With r2SCAN+rVV10, we obtain for the reaction F* + SiF3* → SiF4 (ligand's removal by a reducing agent's fragment; following SiF4 → SiF3* + F*; the grafted Si is bonded to one Co of the surface) on bare Co(0001) surface (in-plane supercell area 0.84 nm²) a d(Si–F) at the TS (bond formed) of 1.73 Å, a d(Si–Co) at the TS (bond cleaved) of 2.70 Å, a TS bond length r(F–Co), shortest of 3 bonds broken in the reaction of 2.15 Å, a TS bond length r(F–Co), longest of 3 bonds broken in the reaction of 2.76 Å and a minimum possible magnitude of the imaginary frequency at the saddle point of 30 1/cm. Calculations on the etch step (*Si)2(*SiH)Si• + PF5(g) → (*Si)2(*SiH)SiF + PF4(g) (the dangling bond taking F from PF5) on Si(100)-(2×1):H with one H per dimer atom (A_cell = 1.18 nm²) with r2SCAN+rVV10 (remark: other bonds change too) yield a Si-F distance at the transition state (a bond that the reaction forms) of 2.01 Å, a scissile F–P bond length in the transition structure of 1.90 Å and a lower limit on the imaginary-mode frequency ν_i at the saddle point of 224 1/cm.